rev-vdW-DF2 gives the band of the N-C stretch of CH3 bonded to N (one mode per cell) at the reacting site after the step O-HfCl3* + MeNH2 → O-HfCl2(NHMe)* + HCl (earlier: HfCl4 binds at O-H and loses Cl as HCl) on alpha-cristobalite SiO2 (101) surface carrying 4.9 × 10¹⁴ single silanols/cm² (1.6 nm² cell) (remark: such values missed their lab check in r2SCAN+rVV10; the product may have lower forms) a harmonic frequency ω of 1054 cm⁻¹.